First-principles data

[WC] VRh2Ni in P4/mmm: density of states within about 0.2 eV of the Fermi level = 0.986 states/eV per atom, mean Fermi velocity = 2.643 10⁵ m/s
[PBEsol] MgNiO2 in I41/amd, -1% biaxial strain in the (001) plane (remark: not the ground state): density of states within about 0.2 eV of the Fermi level = 0.278 states/eV per atom, spin polarisation near the Fermi level = -29.37 %, largest spin moment on one atom = 1.349 μB, energy relative to the unstrained cell = 2.112 meV/atom, mean in-plane stress, positive in tension = -3.629 GPa